Task: estimate the r2SCAN result for Cd2SnGeP4 (I-4).
Answer: highest polar longitudinal frequency 377 cm-1

Q: What does r2SCAN give for As₆O₁₁Sr₂ (P1)?
A: The highest polar longitudinal frequency is 876 cm-1.

Task: estimate the r2SCAN and r2SCAN+rVV10 result for ordered SrTe₀.₇₅Se₀.₂₅ (P2/c).
Answer: highest polar longitudinal frequency 178 cm-1

Q: What does r2SCAN+U and HSE06 give for Ce₂F₄Se (R3̄m)?
A: The highest polar longitudinal frequency is 438 cm-1.

Q: What does r2SCAN give for P₄RuSi₄ (P1)?
A: The highest polar longitudinal frequency is 534 cm-1.

Task: estimate the r2SCAN result for P₁₀Zn₇ (Fdd2).
Answer: highest polar longitudinal frequency 496 cm-1

Q: What does r2SCAN give for Ca₄O₅Zn (I4)?
A: The highest polar longitudinal frequency is 580 cm-1.

Task: estimate the r2SCAN result for Ga₂O₄Sr (P2₁/c).
Answer: highest polar longitudinal frequency 804 cm-1

Task: estimate the r2SCAN result for CuO₃Ta (C2/m).
Answer: highest polar longitudinal frequency 955 cm-1

Q: What does r2SCAN give for half-Heusler CoHfSb?
A: The highest polar longitudinal frequency is 287 cm-1.

Task: estimate the r2SCAN result for β-LiO₂Rh.
Answer: highest polar longitudinal frequency 621 cm-1

Task: estimate the r2SCAN result for AgScSe₂ (P3̄m1).
Answer: highest polar longitudinal frequency 297 cm-1

Q: What does r2SCAN and HSE06 give for F₆GePd (R3̄)?
A: The highest polar longitudinal frequency is 681 cm-1.

Q: What does r2SCAN and r2SCAN+rVV10 give for I₆PbTl₄ (Pbam)?
A: The highest polar longitudinal frequency is 113 cm-1.

Task: estimate the r2SCAN result for Ag₂S₃Si (P2₁/c).
Answer: highest polar longitudinal frequency 592 cm-1

Task: estimate the r2SCAN result for scheelite-type INaO₄.
Answer: highest polar longitudinal frequency 873 cm-1

Q: What does r2SCAN give for HoLiO₂ (P2₁/c)?
A: The highest polar longitudinal frequency is 708 cm-1.

Q: What does r2SCAN+U and HSE06 give for NiC2O4 (P21/c)?
A: The highest polar longitudinal frequency is 1767 cm-1.

Q: What does r2SCAN+rVV10 and HSE06 give for C₆H₈N₂NiO₄S (Cmcm)?
A: The highest polar longitudinal frequency is 3501 cm-1.

Q: What does r2SCAN give for NNaO (P2₁/c)?
A: The highest polar longitudinal frequency is 1380 cm-1.

Task: estimate the r2SCAN and r2SCAN+rVV10 result for BaAg2SnSe4 (I222).
Answer: highest polar longitudinal frequency 249 cm-1

Task: estimate the r2SCAN result for CuGaS₄Sn (I4̄).
Answer: highest polar longitudinal frequency 375 cm-1

Task: estimate the r2SCAN result for AgAlO₄Si (I4̄).
Answer: highest polar longitudinal frequency 1069 cm-1

Q: What does r2SCAN give for BaH₆O₆Sn (P2₁/c)?
A: The highest polar longitudinal frequency is 3784 cm-1.